Calculations on hexagonal MgZnSe2 in P6_3mc, No. 186 with DFT (PBE) yield a calculated widest gap near the Fermi level of 1.539 eV and a calculated gap between filled and empty levels of 1.539 eV.
Calculations on a neutral S-site vacancy (V_S) in pyrargyrite (silver thioantimonite) in R3c, No. 161 (cell size N_atoms = 28) with DFT (r2SCAN) yield a calculated widest gap near the Fermi level of 1.105 eV and a calculated gap between filled and empty levels of 1.105 eV. Experimentally, undoped Ag3SbS3 (R3c) has a band gap of 1.77 eV (single crystal, thermal gap from intrinsic conductivity, conductivity vs temperature).